Compound, Space group, Theory, Result
hexagonal TmFeO3, P6_3cm, r²SCAN+U, NN Fe–O separation 1.92 Å; NN Tm–O separation 2.22 Å
cubic Cs2NaInH6, Fm-3m, r2SCAN, ΔE_hull 3 meV atom⁻¹; cohesive energy (E_coh) 2.10 eV atom⁻¹; calculated density 3.92 g/cm3